First-principles data

formula & symmetry & theory & remark & density of states N(E) averaged over approximately E$_{F}$ ± 0.2 eV [states/eV per atom] \\
\hline
tetragonal MoZnAl$_{2}$ & I$\bar{4}$m2 & r2SCAN+rVV10 & doubtful: the average over energy may be far from the value at the Fermi level itself, and can even change the other way & 0.116 \\
ZrGa2In & P4/mmm & MS-B86bl & - & 0.442 \\
monoclinic LiAgAsCl$_{6}$ & C2 & r2SCAN & doubtful: the average over energy may be far from the value at the Fermi level itself, and can even change the other way & 0.444 \\
tetragonal Al$_{3}$ZnIn$_{2}$ & P4/mmm & rMS-RPBEl & doubtful & 0.424 \\